Calculated properties

When amorphous La59Al31Hf10 oxide is calculated with r²SCAN+rVV10 (remark: a learned potential made the glass; this method failed its lab check; its conductivities tend to be low), the 100 K thermal conductivity by the Allen-Feldman (AF) method is 0.390 W/(m K), the 150 K thermal conductivity by the Allen-Feldman (AF) method is 0.523 W/(m K), the 200 K thermal conductivity by the Allen-Feldman (AF) method is 0.614 W/(m K), the 250 K thermal conductivity by the Allen-Feldman (AF) method is 0.677 W/(m K), the 400 K thermal conductivity by the Allen-Feldman (AF) method is 0.771 W/(m K) and the 500 K thermal conductivity by the Allen-Feldman (AF) method is 0.800 W/(m K).

We ran r²SCAN+rVV10 on amorphous In14Si29Te38Se19 (at.%) (remark: a learned potential made the glass; this method failed its lab check; its conductivities tend to be low) and found that its 100 K thermal conductivity by the Allen-Feldman (AF) method is 0.118 W/(m K), its 150 K thermal conductivity by the Allen-Feldman (AF) method is 0.125 W/(m K), its 200 K thermal conductivity by the Allen-Feldman (AF) method is 0.128 W/(m K), its 250 K thermal conductivity by the Allen-Feldman (AF) method is 0.130 W/(m K), its 400 K thermal conductivity by the Allen-Feldman (AF) method is 0.132 W/(m K) and its 500 K thermal conductivity by the Allen-Feldman (AF) method is 0.133 W/(m K).

When amorphous Ge23Sb23Te25Se29 (at.%) is calculated with r²SCAN+rVV10 (remark: a learned potential made the glass; this method failed its lab check; its conductivities tend to be low), the 600 K thermal conductivity by the Allen-Feldman (AF) method is 0.154 W/(m K).

We ran r²SCAN+rVV10 on amorphous Hf46Al29Ta25 oxide (remark: a learned potential made the glass; this method failed its lab check; its conductivities tend to be low) and found that its 600 K thermal conductivity by the Allen-Feldman (AF) method is 0.966 W/(m K).

When amorphous Ge31As14Se55 (at.%) is calculated with r²SCAN+rVV10 (remark: a learned potential made the glass; this method failed its lab check; its conductivities tend to be low), the 600 K thermal conductivity by the Allen-Feldman (AF) method is 0.171 W/(m K).

We ran r²SCAN+rVV10 on amorphous Ge31Te37Se32 (at.%) (remark: a learned potential made the glass; this method failed its lab check; its conductivities tend to be low) and found that its 100 K thermal conductivity by the Allen-Feldman (AF) method is 0.122 W/(m K), its 150 K thermal conductivity by the Allen-Feldman (AF) method is 0.128 W/(m K), its 200 K thermal conductivity by the Allen-Feldman (AF) method is 0.130 W/(m K), its 250 K thermal conductivity by the Allen-Feldman (AF) method is 0.131 W/(m K), its 400 K thermal conductivity by the Allen-Feldman (AF) method is 0.133 W/(m K) and its 500 K thermal conductivity by the Allen-Feldman (AF) method is 0.133 W/(m K).

When amorphous B2O3–GeO2–SiO2 (22 mol% B2O3, 41.5 mol% GeO2, 36.6 mol% SiO2) is calculated with r²SCAN+rVV10 (remark: a learned potential made the glass; this method failed its lab check; its conductivities tend to be low), the 100 K thermal conductivity by the Allen-Feldman (AF) method is 0.345 W/(m K), the 150 K thermal conductivity by the Allen-Feldman (AF) method is 0.435 W/(m K), the 200 K thermal conductivity by the Allen-Feldman (AF) method is 0.492 W/(m K), the 250 K thermal conductivity by the Allen-Feldman (AF) method is 0.532 W/(m K), the 400 K thermal conductivity by the Allen-Feldman (AF) method is 0.607 W/(m K) and the 500 K thermal conductivity by the Allen-Feldman (AF) method is 0.637 W/(m K).

We ran r²SCAN+rVV10 on amorphous Hf50La39Zr11 oxynitride with 13% N (remark: a learned potential made the glass; this method failed its lab check; its conductivities tend to be low) and found that its 100 K thermal conductivity by the Allen-Feldman (AF) method is 0.410 W/(m K), its 150 K thermal conductivity by the Allen-Feldman (AF) method is 0.548 W/(m K), its 200 K thermal conductivity by the Allen-Feldman (AF) method is 0.646 W/(m K), its 250 K thermal conductivity by the Allen-Feldman (AF) method is 0.715 W/(m K), its 400 K thermal conductivity by the Allen-Feldman (AF) method is 0.819 W/(m K) and its 500 K thermal conductivity by the Allen-Feldman (AF) method is 0.849 W/(m K).